DFT results

formula; symmetry; theory; B_0 [GPa]
hexagonal Mg2Ga; P-62m; DFT (PBEsol); 48
trigonal YScZn2Ga2; P-3m1; PET-OMAD-S (machine-learned potential); 81
rhombohedral LiTaSe3; R3c; DFT (PBEsol); 52
cubic LaSrMgIn; F-43m; DFT (PBEsol); 36